We ran r2SCAN+D3(BJ)-ATM+SOC on Br5IInRb2Sc (No. 1) and found that its E_f is -1.86 eV per atom.
We ran DFT (LDA) on Al2BGa2P5 (No. 160) and found that its E_f is -0.33 eV per atom.
We ran vdW-DF2 on At3BrHf4N4 (No. 42) and found that its E_f is -1.60 eV per atom.
In experiments on AuSn (hexagonal, P63/mmc), the formation enthalpy is -30.5 kJ/mol (298 K). When AuSn (P2/m) is calculated with PBEsol+D3(BJ), the E_f is -0.10 eV per atom.
When ordered CaSe0.25Te0.75 (No. 65) is calculated with DFT-PBEsol, the E_f is -1.73 eV per atom.
When Ga2NbNi8Ti (No. 2) is calculated with r2SCAN+rVV10, the E_f is -0.31 eV per atom.
When Sr2Zn2In2Al3Ga (C2) is calculated with rev-vdW-DF2 (remark: doubtful: it includes the strain energy of another functional's geometry), the E_f is -0.31 eV per atom.
We ran rSCAN on Cd2GeO4 (No. 12) (remark: doubtful: it includes the strain energy of another functional's geometry) and found that its E_f is -1.43 eV per atom.
We ran rev-vdW-DF2 on LaMgPt2Zn2 (No. 164) and found that its E_f is -0.79 eV per atom.
When AsCaNi4P2 (No. 123) is calculated with DFT-HSE06, the E_f is -0.65 eV per atom.
We ran DFT-PBEsol on AlIn2Zr (No. 119) and found that its E_f is -0.31 eV per atom.
When ordered Al1.5Ga0.5Se3 (No. 8) is calculated with DFT (LDA), the E_f is -0.75 eV per atom.